Calculated properties

compound, method, remark, reaction barrier referenced to the separately adsorbed reactants [eV]
the reaction cyclo[C(C)CHCHC(CC)CHCH]* + O* → cyclo[C(C)CCHC(CC)CHCH]* + OH* on Ru(0001), r²SCAN+rVV10//rev-vdW-DF2, "the same calculation in rev-vdW-DF2 missed its lab check; the barrier may be too low, as DFT didn't follow the whole path", 2.07
the reaction BH3* + F* → BH2* + HF* on Mo(321), optB88-vdW//rev-vdW-DF2, the same calculation in rev-vdW-DF2 missed its lab check, 1.80